First-principles data

[r2SCAN+rVV10] CaLa₂Te₄(213) slab in I-42d: surface energy σ = 0.66 J m-2
[phonons alone in r2SCAN, at 300 K] LiBa₂Sn₆ in P-3m1: electron λ_mfp (300 K, r2SCAN) = 4.2 nm
[DFT-r2SCAN] Nb₃Rh₇ in Cmmm: crystallographic density Dx = 11.25 g/cm3, energy relative to the most stable decomposition products = -10 meV per atom, cohesive energy Ec = 6.30 eV per atom, density of states at the Fermi level = 0.54 per eV per atom
[r2SCAN+U] RaCr₂O₆ in C2/m: formation energy per atom = -2.24 eV per atom